DFT results

[CHGNet 0.3.0 (machine-learned potential)] TaV₂MoO₆ (R3) (remark: doubtful: it relaxed to a cell whose proportions differ from the given one's by over 8%): bulk elastic modulus = 102 GPa
[MACE-MPA-0 (machine-learned potential)] LaYRu₄As₄ (C2/m): bulk elastic modulus = 125 GPa
[PW91] InH₂F (P4/mmm): bulk elastic modulus = 54 GPa
[PET-OMAD-S (machine-learned potential)] Mg₆LuSc (P6̄m2): bulk elastic modulus = 43 GPa